First-principles data

compound  space group  case  theory  computed widest DOS gap near the Fermi level EF [eV]  computed HOMO-LUMO energy gap ΔEHL [eV]
caesium hexachloroantimonate  R-3, No. 148  neutral Cs vacancy defect, 32-atom cell  rSCAN  2.420  0.000
manganese(IV) chloride  C2/c, No. 15  neutral Mn vacancy defect, 30-atom cell  r2SCAN  0.511  0.059
Pb4SnSe5  R-3m, No. 166  S atom occupying a Se lattice site (site 2 of 3), 20% S  TASK  1.055  1.055
Cd6STe5  C222, No. 21  -  GW (G0W0 from r2SCAN)  1.299  1.299